Computed values

Task: estimate the r2SCAN meta-GGA result for B2 AuZn (Pm-3m, No. 221).
Answer: ΔH_f -0.2 eV atom⁻¹
As measured, it has a formation enthalpy of -46.1 kJ/mol (298 K).

Q: What does r²SCAN+rVV10 give for famatinite-type Cu3SbSe4?
A: The ΔH_f is -0.2 eV atom⁻¹.
In experiments on it, the formation enthalpy is -178.6 kJ/mol (298 K, EMF).

Task: estimate the r²SCAN+rVV10 result for SnIF (Pmn21).
Answer: ΔH_f -1.5 eV atom⁻¹

Task: estimate the r²SCAN+rVV10 result for SrSnSe2 (Pm, No. 6).
Answer: ΔH_f -1.4 eV atom⁻¹

Q: What does vdW-DF-cx give for BaHgOTe (Cmc21, No. 36)?
A: The ΔH_f is -1.3 eV atom⁻¹.

Q: What does r2SCAN meta-GGA give for Li9Hg (R-3m, No. 166)?
A: The ΔH_f is -0.1 eV atom⁻¹.

Q: What does r2SCAN meta-GGA give for Dy2Tl5In (P4/mmm, No. 123)?
A: The ΔH_f is -0.3 eV atom⁻¹.

Q: What does DFT (PBEsol) give for Li6Au7Al16 (Fm-3m, No. 225)?
A: The ΔH_f is -0.3 eV atom⁻¹.

Task: estimate the r2SCAN meta-GGA result for cubic perovskite CsCdF3 (Pm-3m, No. 221).
Answer: ΔH_f -2.7 eV atom⁻¹

Q: What does r2SCAN meta-GGA give for Na2GeS3 (Cmc21, No. 36)?
A: The ΔH_f is -1.0 eV atom⁻¹.

Q: What does r2SCAN meta-GGA give for K2W2O7 (P21/c, No. 14)?
A: The ΔH_f is -2.4 eV atom⁻¹.

Task: estimate the r2SCAN meta-GGA result for TaPdPt2 (Pmmn).
Answer: ΔH_f -0.7 eV atom⁻¹

Task: estimate the r²SCAN+rVV10 result for Li3VS4 (P-43m, No. 215).
Answer: ΔH_f -1.2 eV atom⁻¹

Task: estimate the r2SCAN meta-GGA result for Ba2Bi2O2Se3 (C2/m).
Answer: ΔH_f -1.7 eV atom⁻¹

Task: estimate the r²SCAN+D4 result for LiIO3 (P63, No. 173).
Answer: ΔH_f -1.0 eV atom⁻¹
In the lab, LiIO3 (P63) shows a formation enthalpy of -1.0434 eV/atom (298 K).

Task: estimate the r2SCAN meta-GGA result for ScN6 (P63/m, No. 176).
Answer: ΔH_f -0.1 eV atom⁻¹

Task: estimate the r²SCAN+rVV10 result for BaTi2Nb2O6 (P4/mmm).
Answer: ΔH_f -2.9 eV atom⁻¹

Task: estimate the r²SCAN+rVV10 result for Rb2CuTaS4 (Fddd).
Answer: ΔH_f -1.3 eV atom⁻¹

Task: estimate the r²SCAN+rVV10 result for Cs2Sn2O3 (R-3m, No. 166).
Answer: ΔH_f -1.6 eV atom⁻¹

Q: What does r2SCAN meta-GGA give for PbSn2 (I41/amd)?
A: The ΔH_f is 0.1 eV atom⁻¹.

Q: What does r²SCAN+rVV10 give for TlSeCN (Pbcm, No. 57)?
A: The ΔH_f is 0.1 eV atom⁻¹.

Q: What does r²SCAN+rVV10 give for PbNb2CCl2 (P-3m1, No. 164)?
A: The ΔH_f is -1.0 eV atom⁻¹.

Q: What does r²SCAN+rVV10 give for Y2BiO2 (I4/mmm)?
A: The ΔH_f is -3.0 eV atom⁻¹.

Q: What does r²SCAN+rVV10 give for CsSnBr3 (R-3c, No. 167)?
A: The ΔH_f is -1.4 eV atom⁻¹.